Simulation summary

With rev-vdW-DF2, we obtain for the reaction SiFN(CH3)2* → N(CH3)2* + SiF* on Si-terminated tetragonal WSi2(112) (remark: the surface itself rearranges) a N-Si distance in the transition state (breaking bond) of 2.49 Å, a magnitude of the transition state's imaginary frequency (rigid slab) of 63 cm-1, a net Bader charge on the adsorbate in the transition state of -0.71 e and a zero-point correction to the forward barrier of -0.05 eV.
With r2SCAN+rVV10, we obtain for an F atom (bonded to Si of the surface; F-surface Si 1.58 Å; one of 2 alike) of reacted NF3 (split into N (on Si) and 3 × F (on Si)) on Si(100)-p(2×2) (clean, buckled dimers) (at a coverage of 0.85/nm²) (remark: other products may be lower) a height above the adsorbate-free surface's top heavy atom of 1.4 Å.
Calculations on the aqueous cleavage of the Si-Si bond of SiH2(OH)-Si(SiH3)2GeH3 (a cluster model of SiGe) by HF (3 further explicit waters, etchant at 1 mol/L, associative path) with ωB97M-V/C-PCM//B3LYP-D4 (remark: this method missed its lab check) yield a Gibbs energy barrier at 25 °C (largest rise from the reactants or any minimum reached first) of 66.1 kJ/mol and a log10 of the Eyring rate per bond in s⁻¹ (25 °C, 1 mol/L of etchant) of 1.2.
Calculations on Ag at the Σ13 (510)[001] symmetric tilt grain boundary in bcc Mo (substitutional at the most compressed Mo site, one solute per 0.76 nm²) with DFT-r2SCAN (remark: this method missed its lab check) yield a segregation energy from a substitutional site in bulk Mo (negative if bound) of -0.12 eV.